Within r2SCAN, interstitial H in Ta4N5 (space group I4/m) (another low site, H next to 1 N, 1.22 Å from the nearest ideal N site) (remark: not checked against measurements) is found to have a relative energy (above r2SCAN's most stable site, which has H next to 1 N; without zero-point energy) of 0.00 eV.

Within PBEsol on rescaled r²SCAN geometries, interstitial carbon in N1 Nb2 (space group #162) (another low site, C takes a site of N and pushes that atom out, C next to 6 Nb and 1 N, host N displaced off the lattice sites, 0.14 Å from the nearest ideal N site) (remark: not checked against measurements; the lowest interstitial has a host atom off its site, which may take a high barrier to reach) is found to have a relative energy (above r2SCAN's most stable site, which has C next to 6 Nb, host N displaced off the lattice sites; without zero-point energy) of 0.04 eV.

Within RPBE on rescaled r²SCAN geometries, interstitial helium in W (space group #223) (another low site, He next to 4 W, 1.79 Å from the nearest ideal W site) (remark: not checked against measurements) is found to have a relative energy (above r2SCAN's most stable site, which has He next to 4 W; without zero-point energy) of 0.09 eV.

Interstitial chlorine in Mo1 N1 (space group #62) (another low site, Cl takes a site of N and pushes that atom out, Cl next to 6 Mo and 8 N, host N displaced off the lattice sites, 0.10 Å from the nearest ideal N site) was studied in PBEsol on rescaled r²SCAN geometries (remark: not checked against measurements; the small cell strains the interstitial, raising its energy), where its relative energy (above r2SCAN's most stable site, which has Cl next to 6 Mo and 7 N, host N displaced off the lattice sites; without zero-point energy) equals 0.49 eV.

Interstitial nitrogen in C1 Ti1 (space group #225) (another low site, N takes a site of C and pushes that atom out, N next to 6 Ti and 1 C, host C displaced off the lattice sites, 0.17 Å from the nearest ideal C site) was studied in r²SCAN+rVV10 on rescaled r²SCAN geometries (remark: not checked against measurements; the lowest interstitial has a host atom off its site, which may take a high barrier to reach), where its relative energy (above r2SCAN's most stable site, which has N next to 6 Ti, host C displaced off the lattice sites; without zero-point energy) equals 0.18 eV.

Within PBEsol on rescaled r²SCAN geometries, interstitial nitrogen in C1 W2 (space group #162) (another low site, N next to 6 W and 1 C, host C displaced off the lattice sites, 2.02 Å from the nearest ideal W site) (remark: not checked against measurements; the lowest interstitial has a host atom off its site, which may take a high barrier to reach) is found to have a relative energy (above r2SCAN's most stable site, which has N next to 6 W, host C displaced off the lattice sites; without zero-point energy) of 0.04 eV.